Simulation summary

At the r2SCAN+rVV10 with HSE06 band edges level, interstitial Mg in rhombohedral Sb2Te3 (R-3m) (in the growth that favours it most, with chemical potentials relative to the elements of -1.83 eV for Mg) (remark: an unsure finite-size correction; a lower state may be missing; not checked against measurements) shows a formation energy at the VBM for charge state +2 of 0.80 eV and a defect formation energy E^f for a mid-gap Fermi level of 1.24 eV.

According to r2SCAN, Si on Ga's site next to interstitial O in InGaZnO4 (P2/m) (with its cations ordered, in its lowest form at each charge) (remark: not checked against measurements) has a relaxation volume in charge state +1 with the Fermi level at the valence band maximum of 5.8 Å^3, a relaxation volume (charge state +1, electron reservoir at the CBM) of 9.0 Å^3, a dE_f/dε_∥ ((001) biaxial strain, tension positive, charge state +1, E_F = E_VBM) of 71 meV/% and a slope of defect formation energy vs. tensile strain, uniaxial stress along [100], charge +1, Fermi level at the valence band edge of -18 meV/%.

At the PBEsol on r2SCAN geometries level, Ru migration by the vacancy mechanism in Nb4N3 (I4/mmm) (on Nb's site, paired with a vacancy of Nb) (remark: not checked against measurements) shows a vacancy–solute binding energy, positive for attraction of 0.10 eV.

At the r2SCAN level, the coherent twin boundary on (111) in GaP (F-43m) (a rotation twin) shows a dilatation normal to the fault plane of 0.015 Å and a −eΔφ across the fault, going toward the cation face (φ = electrostatic potential) of -0.005 eV.

At the r2SCAN-D4/SMD//B3LYP-D4 level, the wet-etch step in which HBr in water breaks the In-As bond of the InAs cluster model In(OH)2(H2O)-AsH2 (3 further explicit waters, etchant at 1 mol/L, its parts already together, a path on which the metal first binds the new group) (remark: this method missed its lab check; includes the metal's uptake of water; the metal may hold too few waters) shows a relative Gibbs energy of the pre-reactive complex (25 °C, separated reactants as zero) of -55.8 kJ/mol, a relative Gibbs energy of TS1 (In-Br formation, 25 °C, separated reactants taken as zero) of -37.5 kJ/mol, a Gibbs energy change at 25 °C from the separated reactants to the first intermediate (bond uncleaved, metal bearing a new group other than water) of -75.8 kJ/mol, a Gibbs energy ΔG at 25 °C of transition state 2 (3 hydrogen transfers) referenced to infinitely separated reactants of 14.4 kJ/mol, a Gibbs energy of the 2nd intermediate with respect to the infinitely separated reactants at 25 °C (bond retained, new group other than water coordinated to the metal) of -18.8 kJ/mol and a G(TS3, In-As breaking) − ΣG(isolated reactants) at 25 °C of -7.3 kJ/mol.

According to PBE0-D3(BJ)//ωB97X-D3(BJ), the gas-phase bond fission of MoF2Cl yielding MoFCl + F (remark: not checked against measurements) has a bond cleavage energy at 0 K of 5.22 eV.

At the ωB97M-V//ωB97X-D3(BJ) level, gaseous GeMeBr (name: bromo(methyl)germanium) (remark: not checked against measurements) shows a vertical ionization potential of 9.00 eV, an AIE of 8.66 eV, a vertical electron affinity of 0.89 eV, an adiabatic electron affinity (AEA) of 1.09 eV and an anion vertical electron detachment energy (VEDE) of 1.23 eV.

At the scalar-relativistic Hartree-Fock level, an isolated neutral B–F atom pair (lowest electronic state found, head-on collision, by centre-of-mass energy) (remark: not checked against measurements) shows an internuclear separation at closest approach for E = 1000 eV of 0.2103 Å and an internuclear separation at closest approach for E = 3000 eV of 0.113 Å.

At the rev-vdW-DF2 level, the reaction of adsorbed Ir(CO)3 with adsorbed AlH3Cl to form adsorbed IrH(CO)3 and AlH2Cl on Ir(111) (remark: this method puts whole depositions too far uphill; a bond is so stretched that an adsorbate may be little more than its pieces) shows a reaction energy E_rxn, non-interacting separate adsorbates of 0.18 eV.

According to RPBE//r2SCAN+rVV10, the reaction O-H* + SiH4 → O-SiH3* + H2 (first ligand exchange) on amorphous SiO2 with 4.1 OH groups per square nanometer (1.45 nm² cell) (remark: not checked against measurements; one patch of a glass that a learned potential made) has a precursor-state adsorption energy before reaction (negative = bound) of 0.14 eV, an energy change on going from the separated reactants to the separated products of -0.54 eV, a ΔE_rxn from the separated reactants to the separated products, at the most favourable site found of -0.58 eV, a reaction energy from separated reactants to adsorbed products, before desorption of -0.54 eV and an E_des of the gaseous product of 0.00 eV.

At the HSE06-D3(BJ)//r2SCAN+rVV10 level, the reaction [C4H9O]* + Ru(tmm)(CO)3 → [C4H9O]Ru(tmm)(CO)2* + CO (Ru(tmm)(CO)3 = tricarbonyl(trimethylenemethane)ruthenium) at a full inhibitor layer of butanal (bound by butanal + H* → C4H9O*; 3.0 per nm²) on hydroxylated monoclinic ZrO2(-111) with 4.5 bridging OH nm⁻² (1.33 nm² cell) (remark: not checked against measurements) shows an energy of the adsorbed products relative to the separated reactants of 1.58 eV.

According to HSE06 on r2SCAN geometries, an O atom (bonded to 3 In and 1 Ga at 1.90 to 2.44 Å) in amorphous In-Ga-O with In:Ga = 2:1 (defect-free, quenched sample 1) (remark: such values missed their lab check; a learned potential made the glass) has a ¹⁷O QCC (C_Q) of -2.80 MHz.

At the ωB97X-D3(BJ) level, the gas-phase reaction Ru(C2H5)Cp(CO) + Si(OH)(NH2)3 → RuH(OSi(NH2)3)(C2H5)Cp(CO) (second reactant: a molecular model of a silanol on nitride; surface modeled: silicon nitride) (remark: a species has a lower, rearranged form) shows an entropy of reaction at 298 K and 1 bar of -191.3 J/(mol K) and a change in zero-point energy on reaction of 3.4 kJ/mol.

According to r2SCAN, an O atom (bonded to 2 In and 2 Zn; 3.00 Å from the defect) at interstitial H (charge -1; as H on metal; nearest metals In at 1.7 Å, In at 2.1 Å, Zn at 2.9 Å, Ga at 3.0 Å and In at 3.1 Å) in amorphous In-Ga-Zn oxide (In:Ga:Zn = 4:2:3) (remark: not checked against measurements; a learned potential made the glass; usually not the lowest form at this charge; without the cell's charged background, about 0.2 eV higher per unit of positive charge; with the core hole its sign may differ) has an initial-state contribution to the O 1s binding energy shift from the average over O atoms in the defect-free film of -0.01 eV and a ΔE_B(O 1s, initial state) with respect to the same site in the defect-free cell of -0.08 eV.

At the BEEF-vdW on rescaled rev-vdW-DF2 geometries level, P in place of one Si atom 0.6 Å below the Si-terminated hexagonal MoSi2(10-11) surface (remark: the same calculation in rev-vdW-DF2 missed its lab check on pure metals) shows an energy change on replacing one silicon atom with phosphorus drawn from gaseous PH3 less 3/2 H2, the removed atom going to solid silicon of -0.56 eV and an energy of segregation from the corresponding site 4.5 Å deep to this site (negative if favorable) of -0.70 eV.

At the LDA on r2SCAN+rVV10 geometries level, a 180° domain wall of (010) orientation in Hf0.5Zr0.5O2 in its polar orthorhombic Pca2_1 structure (with the tetragonal pattern reversed and the polar layers in register, which is locally Pbca, cations ordered in planes that alternate along c, at +2% biaxial strain across the polar axis) (remark: not checked against measurements) shows a σ_DW of -2.5 mJ/m² and a coherent domain-wall motion barrier per step, with O kept in its cation tetrahedron of 623.6 mJ/m².